Computed values

When Ta transport along the Σ7 symmetric tilt grain boundary of fcc Rh (boundary plane (321), tilt axis [-111]) is calculated with PBEsol (remark: the same calculation in r2SCAN missed its lab check), the segregation energy relative to the most stable site in bulk Rh (negative = favourable) is -0.11 eV.

We ran RPBE on diffusion of Cu along the coincidence interface between Rh(111) and N-terminated TiN(111) (surface cell ratio 16:13, misorientation 13.9°, ε1 = -0.4% and ε2 = -0.4% in TiN) (remark: the same calculation in r2SCAN missed its lab check; an idealized interface) and found that its segregation energy relative to the most stable site in bulk Rh (negative = favourable) is -0.46 eV.